Calculated properties

Compound; Space group; Case; Functional; Remark; Change in rigid work of separation per Rh atom relative to the pure crystal [eV]; σ_max of the rigid traction–separation curve (estimated at the r²SCAN peak position) [GPa]; Relative change in maximum cleavage stress with respect to the pristine crystal, estimated at the separation where the r²SCAN traction peaks [%]
Cu; No. 225; decohesion at a (100) layer of rhodium atoms substituting for copper, Rh coverage 3.92 atoms nm⁻² or 1 per 4 primitive 1×1 cells, no net cell charge, cleavage through a 1.79 Å interlayer gap; RPBE on rescaled r²SCAN geometries; not checked against measurements; 0.43; 20.3; 11.0